DFT results

interstitial O near the a-HfO2/a-In3GaZn2O8 interface (inside the amorphous HfO2 film, 5.1 Å off interface 1, 0 state bonded to 2 hafnium and 1 oxygen, -2 state bonded to 3 hafnium) was studied in TASK (remark: one site in one model; shallow levels aren't counted; includes a wider rearrangement of the stack), where its stable defect charge at E_F − E_V = 0, with E_V that of a-In3GaZn2O8 equals 0.00 e and its most stable charge state when E_F lies at the CBM of a-In3GaZn2O8 equals -2 e.